Simulation summary

1. tetragonal FeOsO$_4$ in I4$_1$md, element: Fe: PBEsol+U+V (U and V by linear response) largest magnetic moment on any atom calculated with PBEsol+U+V 3.86 μ_B
2. beta-MnS in F$\bar{4}$3m, element: Mn: PBEsol+U+V (U and V by linear response) largest magnetic moment on any atom calculated with PBEsol+U+V 4.31 μ_B
3. Li4CoFe3O8 in P1, element: Fe: PBEsol+U+V (U and V by linear response) largest magnetic moment on any atom calculated with PBEsol+U+V 3.63 μ_B
4. triclinic FeS$_2$O$_6$F$_2$ in P1: PBEsol+U+V (U and V by linear response) largest magnetic moment on any atom calculated with PBEsol+U+V 3.49 μ_B
5. monoclinic CoMnIn$_2$O$_6$ in P2$_1$/c, element: Mn: PBEsol+U+V (U and V by linear response) largest magnetic moment on any atom calculated with PBEsol+U+V 2.95 μ_B
6. LiCo2CrO4 in C2/m, element: Cr: PBEsol+U+V (U and V by linear response) largest magnetic moment on any atom calculated with PBEsol+U+V 2.59 μ_B
7. tetragonal CuMnF$_4$ in I4/mcm, element: Mn: PBEsol+U+V (U and V by linear response) largest magnetic moment on any atom calculated with PBEsol+U+V 4.35 μ_B
8. orthorhombic LaMoO$_3$ in Pnma, element: Mo: PBEsol+U+V (U and V by linear response) largest magnetic moment on any atom calculated with PBEsol+U+V 1.65 μ_B
9. cubic K$_3$FeF$_6$ in Fm$\bar{3}$m: PBEsol+U+V (U and V by linear response) largest magnetic moment on any atom calculated with PBEsol+U+V 3.94 μ_B
10. trigonal ordered W$_{0.5}$Mo$_{0.5}$Cl$_3$ in P312, element: Mo: PBEsol+U+V (U and V by linear response) largest magnetic moment on any atom calculated with PBEsol+U+V 2.09 μ_B
11. La4Cu3MoO12 in R3m, element: Cu: PBEsol+U+V (U and V by linear response) largest magnetic moment on any atom calculated with PBEsol+U+V 0.65 μ_B
12. LiCr2O4 in Pmc21, element: Cr: PBEsol+U+V (U and V by linear response) largest magnetic moment on any atom calculated with PBEsol+U+V 2.40 μ_B
13. trigonal RbAg$_2$FeV$_2$O$_8$ in P$\bar{3}$: PBEsol+U+V (U and V by linear response) largest magnetic moment on any atom calculated with PBEsol+U+V 3.98 μ_B
14. rhombohedral NiAuF$_6$ in R$\bar{3}$, element: Ni: PBEsol+U+V (U and V by linear response) largest magnetic moment on any atom calculated with PBEsol+U+V 1.70 μ_B
15. trigonal KCoFe$_3$O$_7$ in P3, element: Co: PBEsol+U+V (U and V by linear response) largest magnetic moment on any atom calculated with PBEsol+U+V 3.85 μ_B
16. AlCrO3 in R-3, element: Cr: PBEsol+U+V (U and V by linear response) largest magnetic moment on any atom calculated with PBEsol+U+V 2.47 μ_B
17. CrVO3 in R-3, element: V: PBEsol+U+V (U and V by linear response) largest magnetic moment on any atom calculated with PBEsol+U+V 2.48 μ_B
18. 2H-BaNiO₃, element: Ni: PBEsol+U+V (U and V by linear response) largest magnetic moment on any atom calculated with PBEsol+U+V 0.00 μ_B
19. monoclinic Pb$_2$FeWO$_6$ in P2$_1$/c, element: Fe: PBEsol+U+V (U and V by linear response) largest magnetic moment on any atom calculated with PBEsol+U+V 3.44 μ_B
20. tetragonal Ca$_2$CuO$_2$Cl$_2$ in I4/mmm, element: Cu: PBEsol+U+V (U and V by linear response) largest magnetic moment on any atom calculated with PBEsol+U+V 0.64 μ_B
21. PtVO4 in I41md, element: V: PBEsol+U+V (U and V by linear response) largest magnetic moment on any atom calculated with PBEsol+U+V 0.87 μ_B
22. monoclinic Y$_2$MnFeO$_6$ in P2$_1$/c, element: Mn: PBEsol+U+V (U and V by linear response) largest magnetic moment on any atom calculated with PBEsol+U+V 3.85 μ_B
23. rhombohedral PdRuF$_6$ in R$\bar{3}$, element: Ru: PBEsol+U+V (U and V by linear response) largest magnetic moment on any atom calculated with PBEsol+U+V 1.41 μ_B
24. hexagonal CaFeOS in P6$_3$mc: PBEsol+U+V (U and V by linear response) largest magnetic moment on any atom calculated with PBEsol+U+V 3.07 μ_B